{"compound": "In2Ga3AlAsP5", "space_group": "Cm, #8", "method": "rSCAN", "harmonic average of the effective mass of holes over crystal directions [mₑ]": 0.274}